{"compound": "AlSb (F-43m) with Ge on 1.56% of the Sb sites (2.7×10²⁰ cm⁻³)", "system": "periodic array of neutral dopants, at the undoped r2SCAN+rVV10 lattice, no spin-orbit coupling", "method": "TASK on r2SCAN geometries", "remark": "not checked against measurements", "shift of the valence band edge on doping (aligned at the host's cores) [eV]": 0.052, "spectral weight kept by the valence band edge [%]": 97, "share of the valence band edge on Ge [%]": 2.7, "shift of the conduction band edge on doping (aligned at the host's cores) [eV]": 0.024, "spectral weight kept by the conduction band edge [%]": 100, "share of the conduction band edge on Ge [%]": 0.3}
{"compound": "InSb (space group F-43m) doped with 2.3×10²⁰ cm⁻³ C occupying 1.56% of the In sublattice", "system": "periodic impurity array (q = 0), undoped r2SCAN+rVV10 latt. params., w/o SOC", "method": "TASK on r2SCAN geometries", "remark": "not checked against measurements", "shift of the valence band edge on doping (aligned at the host's cores) [eV]": -0.012, "spectral weight kept by the valence band edge [%]": 97, "share of the valence band edge on C [%]": 0.2}
{"compound": "Cd-doped 4H-SiC (P6₃mc, 3.0×10²¹ cm⁻³, 6.25% of C sites substituted)", "system": "dopants: neutral and periodic, site: hexagonal, neighbors: 4 Si, lattice: undoped r2SCAN, site symmetry: 3m, SOC: off", "method": "LAK on r2SCAN geometries", "remark": "not checked against measurements; the structure may be peculiar to so small a cell; another form is close in energy, and other methods may prefer it", "shift of the valence band edge on doping (aligned at the host's cores) [eV]": -0.254, "spectral weight kept by the valence band edge [%]": 71, "share of the valence band edge on Cd [%]": 0.3}
{"compound": "InSb (F-43m) with Sn on 1.56% of the In sites (2.3×10²⁰ cm⁻³)", "system": "periodic array of neutral dopants, at the undoped r2SCAN+rVV10 lattice, no spin-orbit coupling", "method": "LAK on r2SCAN geometries", "remark": "not checked against measurements", "shift of the valence band edge on doping (aligned at the host's cores) [eV]": -0.018, "spectral weight kept by the valence band edge [%]": 100, "share of the valence band edge on Sn [%]": 0.2, "shift of the conduction band edge on doping (aligned at the host's cores) [eV]": -0.067, "spectral weight kept by the conduction band edge [%]": 94, "share of the conduction band edge on Sn [%]": 2.3}
{"compound": "Be-doped ZnO (P63mc, 1.39% of Zn sites substituted, 5.9×10²⁰ cm⁻³)", "system": "periodically repeated neutral dopants, lattice constants fixed at the undoped r2SCAN values, no SOC", "method": "TASK on r2SCAN geometries", "remark": "not checked against measurements", "shift of the valence band edge on doping (aligned at the host's cores) [eV]": -0.026, "spectral weight kept by the valence band edge [%]": 97, "share of the valence band edge on Be [%]": 0.0, "shift of the conduction band edge on doping (aligned at the host's cores) [eV]": 0.009, "spectral weight kept by the conduction band edge [%]": 100, "share of the conduction band edge on Be [%]": 0.3}
{"compound": "heavily tin-doped AlN (P63mc, 2.78% of the aluminum replaced, 1.3×10²¹ dopant atoms/cm³)", "system": "periodically repeated neutral dopants, lattice constants fixed at the undoped r2SCAN values, no SOC", "method": "TASK on r2SCAN geometries", "remark": "not checked against measurements", "shift of the valence band edge on doping (aligned at the host's cores) [eV]": -0.006, "spectral weight kept by the valence band edge [%]": 91, "share of the valence band edge on Sn [%]": 1.2, "spin splitting of the valence band edge (minority minus majority) [eV]": 0.051}
{"compound": "anatase TiO2 (I41/amd) with Cl/(Cl+O) = 3.12% (1.8×10²¹ cm⁻³)", "system": "periodic array of neutral dopants, undoped r2SCAN lattice, site symmetry m, no SOC", "method": "r2SCAN meta-GGA", "remark": "not checked against measurements", "shift of the valence band edge on doping (aligned at the host's cores) [eV]": -0.100, "spectral weight kept by the valence band edge [%]": 79, "share of the valence band edge on Cl [%]": 1.8, "shift of the conduction band edge on doping (aligned at the host's cores) [eV]": 0.099, "spectral weight kept by the conduction band edge [%]": 88, "share of the conduction band edge on Cl [%]": 0.1}
{"compound": "heavily Cd-doped Si3Ge (P-4m2) with 2.08% substitution on the Si sublattice (7.5×10²⁰ cm⁻³)", "system": "ordered alloy, neutral dopants (periodic supercell), site neighbored by 2 Si and 2 Ge, pristine r2SCAN lattice, site symmetry mm2, spin-orbit coupling excluded", "method": "HSE06 on r2SCAN geometries", "remark": "not checked against measurements; another form is close in energy, and other methods may prefer it", "shift of the valence band edge on doping (aligned at the host's cores) [eV]": 0.399, "spectral weight kept by the valence band edge [%]": 69, "share of the valence band edge on Cd [%]": 8.8, "shift of the conduction band edge on doping (aligned at the host's cores) [eV]": 0.062, "spectral weight kept by the conduction band edge [%]": 95, "share of the conduction band edge on Cd [%]": 1.1}
{"compound": "SiGe (space group F-43m) doped with Be to 1.5×10²¹ cm⁻³ (6.25% substitution of Ge)", "system": "ordered alloy, periodically repeated neutral dopants, lattice constants fixed at the undoped r2SCAN values, no SOC", "method": "r2SCAN meta-GGA", "remark": "not checked against measurements", "shift of the valence band edge on doping (aligned at the host's cores) [eV]": 0.283, "spectral weight kept by the valence band edge [%]": 95, "share of the valence band edge on Be [%]": 5.0, "shift of the conduction band edge on doping (aligned at the host's cores) [eV]": 0.161, "spectral weight kept by the conduction band edge [%]": 97, "share of the conduction band edge on Be [%]": 0.6}
{"compound": "Si3Ge (P-4m2) with Se on 2.08% of the Si sites (7.5×10²⁰ cm⁻³)", "system": "ordered alloy, periodic array of neutral dopants, site beside 2 Si and 2 Ge, at the undoped r2SCAN lattice, site symmetry mm2, no spin-orbit coupling", "method": "TASK on r2SCAN geometries", "remark": "not checked against measurements; another form is close in energy, and other methods may prefer it; its carriers are neither clearly free nor bound", "shift of the valence band edge on doping (aligned at the host's cores) [eV]": -0.108, "spectral weight kept by the valence band edge [%]": 96, "share of the valence band edge on Se [%]": 2.2, "shift of the conduction band edge on doping (aligned at the host's cores) [eV]": -0.073, "spectral weight kept by the conduction band edge [%]": 96, "share of the conduction band edge on Se [%]": 2.6}
{"compound": "hexagonal 2H-MoTe2 (P63/mmc) with Te sites 2.08% occupied by Se (5.4×10²⁰ dopants/cm³)", "system": "bulk layered material, ordered neutral dopants, lattice constants fixed at pristine r2SCAN+rVV10 values, SOC neglected", "method": "HSE06 on r2SCAN+rVV10 geometries", "remark": "not checked against measurements", "shift of the valence band edge on doping (aligned at the host's cores) [eV]": 0.005, "spectral weight kept by the valence band edge [%]": 100, "share of the valence band edge on Se [%]": 0.6, "shift of the conduction band edge on doping (aligned at the host's cores) [eV]": 0.010, "spectral weight kept by the conduction band edge [%]": 99, "share of the conduction band edge on Se [%]": 0.4}
{"compound": "heavily Si-doped GaAlAs2 (P-4m2) with 3.12% substitution on the As sublattice (6.8×10²⁰ cm⁻³)", "system": "ordered alloy, periodically repeated neutral dopants, lattice constants fixed at the undoped r2SCAN values, no SOC", "method": "TASK on r2SCAN geometries", "remark": "not checked against measurements", "shift of the valence band edge on doping (aligned at the host's cores) [eV]": 0.136, "spectral weight kept by the valence band edge [%]": 93, "share of the valence band edge on Si [%]": 5.6, "shift of the conduction band edge on doping (aligned at the host's cores) [eV]": 0.063, "spectral weight kept by the conduction band edge [%]": 98, "share of the conduction band edge on Si [%]": 0.4}